Computed values

Mg5Hg3 [#193], gallium atom occupying a mercury lattice site, substituted fraction x = 1/12; DFT-PBE (remark: doubtful); substitution energy 0.15 eV
rhombohedral BiAlO3, neutral aluminum vacancy defect, supercell size: 40 atoms; DFT-PBEsol; avg. 1NN radial relaxation around the defect (+ outward, − inward) 0.176 angstrom; max. displacement of host atoms 0.411 angstrom